DFT (PBE) predicts that YMn2Ge2C (P4/mmm) (in the ferromagnetic phase) has a unit-cell edge length a of 3.924 Å, a lattice parameter c of 5.452 Å, a density ρ of 7.044 g/cm³ and a ⟨dNN⟩ of 2.255 Å.
DFT (PBE) predicts that Mn3Fe3Sn2 (P-6m2) ((0001) in-plane biaxial strain of +1.5%) has a unit-cell edge length a of 5.560 Å, a lattice parameter c of 4.229 Å, a density ρ of 8.357 g/cm³, a ⟨dNN⟩ of 2.548 Å, a distance from tin to the closest atom in its first coordination shell of 2.758 Å and a longest Sn bond length in the first coordination shell of 2.786 Å.
r2SCAN meta-GGA predicts that KCoF3 (P4/mmm) (remark: doubtful: the run may have ended in a false, metastable or unconverged electronic or spin state) has a unit-cell edge length a of 4.020 Å and a lattice parameter c of 4.061 Å.
DFT (PBE) predicts that B2S2Te (I4_1md) (under uniaxial strain of -3.6% in the [110] direction) has a unit-cell edge length a of 6.178 Å, a lattice parameter c of 8.783 Å, a density ρ of 4.232 g/cm³, a ⟨dNN⟩ of 2.005 Å, a distance from tellurium to the closest atom in its first coordination shell of 2.250 Å and a longest Te bond length in the first coordination shell of 2.250 Å.